PBEsol gives AuAsTe4 (space group C2/m) a density of states within about 0.2 eV of the Fermi level of 0.480 states/eV per atom, a shear modulus (Hill average) of 24.44 GPa, a Young's modulus (Hill average) of 65.76 GPa, a Poisson's ratio (Hill average) of 0.345, a longitudinal speed of sound in a polycrystal of 3.530 km/s and a transverse speed of sound in a polycrystal of 1.715 km/s. HSE06 gives a sulfur-for-phosphorus substitution (S(P)) (site 2 of 5) in In6AlP5Sb2 (space group R3m) (5% S) a calculated gap between filled and empty levels of 0.000 eV. TPSS predicts that a manganese-for-tantalum substitution (Mn(Ta)) (site 2 of 2) in SrTa4O11 (space group P6322) (1 in 8) (remark: doubtful: it includes the strain energy of another functional's geometry) has a substitution energy of 6.34 eV. PBEsol gives a (1 1 0)-oriented V3Ru2 surface (space group P4/mmm) (4.2 Å film) a surface energy of 2.80 J/m2. r2SCAN predicts that Bi substituting for Si in high-pressure clinoenstatite (MgSiO3) (space group C2/c) (1 in 8) has a substitution energy of 8.01 eV. HISS gives a (11-20)-oriented SrAg2Te2 surface (space group P-3m1) (13.9 Å film) a calculated band gap of 2.22 eV. TASK gives a film, in (100) orientation, of ruthenium diboride (about 10 Å thick) a density of states within about 0.2 eV of the Fermi level of 0.236 states/eV per atom. PBEsol gives a (1 0 0)-oriented CsCdInP2 surface (space group C2/m) (20.5 Å film) a surface energy of 0.28 J/m2. r2SCAN predicts that a (1 0 0)-oriented ordered W0.8Mo0.2 surface (space group I4/m) (10.6 Å film) has a work function of 4.25 eV. optB88-vdW gives a neutral vacancy on the platinum sublattice (V(Pt)) (site 1 of 5) in ordered PtS0.2Se1.6Te0.2 (space group P3m1) (45-atom cell) a density of states within about 0.4 eV of the Fermi level of 0.310 states/eV per atom. BEEF-vdW predicts that a neutral As-on-P antisite in Sc4PAsSb2 (space group P2/m) (32-atom cell) has a density of states within about 0.4 eV of the Fermi level of 0.230 states/eV per atom. PBEsol+DMFT gives Hf substituting for Ta in TaMoCo5Pt (space group Amm2) (1 in 4) a largest lasting moment of a d shell in the paramagnet of 0.355 μB and a largest instantaneous moment of a d shell of 1.789 μB. SOGGA predicts that a (1 1 0)-oriented Sc3Te4 surface (space group C2/m) (11.6 Å film) has a density of states within about 0.2 eV of the Fermi level of 0.534 states/eV per atom. PBEsol gives PbMn2Cl6 (space group P-31m) a shear modulus (Hill average) of 13.72 GPa, a Young's modulus (Hill average) of 36.86 GPa, an elastic constant C11 of 63.05 GPa, an elastic constant C12 of 34.09 GPa, an elastic constant C13 of 30.22 GPa and an elastic constant C33 of 45.08 GPa. vdW-DF3-opt1 predicts that ZnHfN2 (space group R-3m) (remark: doubtful: it includes the strain energy of another functional's geometry) has an energy of formation of -1.10 eV/atom. r2SCAN predicts that a (1 1 0)-oriented RuNi4Al5 surface (space group P4/mmm) (4.1 Å film) has a surface energy of 1.95 J/m2. HSE06 predicts that Rh4Zn3Sb (space group I4/mmm) has a density of states within about 0.2 eV of the Fermi level of 0.134 states/eV per atom. r2SCAN gives a (1 0 0)-oriented Ru2CuAl3 surface (space group P4/nmm) (10.6 Å film) a work function of 4.88 eV. HSE03 gives a (0 0 1)-oriented ScPtGe surface (space group Pnma) (3.7 Å film) a work function of 3.16 eV. OFR2 predicts that a lead-for-indium substitution (Pb(In)) in UNi4In (space group F-43m) (1 in 4) (remark: doubtful: it includes the strain energy of another functional's geometry) has a substitution energy of 0.69 eV. HSE06 predicts that the (001) surface of PdNi2Sn4 (space group C2/m) (10.1 Å film) has a calculated band gap of 0.00 eV. HSE06 gives a silver-for-calcium substitution (Ag(Ca)) in LiCaAlN2 (space group P21/c) (1 in 8) a lattice constant a of 5.766 Å, a lattice constant b of 6.814 Å, a lattice constant c of 5.750 Å, a mean distance from the doped site to its 12 nearest neighbours of 2.719 Å and a change in volume per atom of -0.410 %. PBEsol+SOC predicts that a neutral vacancy on the aluminum sublattice (V(Al)) (site 1 of 2) in GaAl2BAs4 (space group R3m) (32-atom cell) (remark: doubtful) has a net spin moment of the cell of 1.04 μB. r2SCAN predicts that a (0 1 0)-oriented Y6CSe5 surface (space group C2/m) (5.9 Å film) has a density of states within about 0.2 eV of the Fermi level of 0.651 states/eV per atom.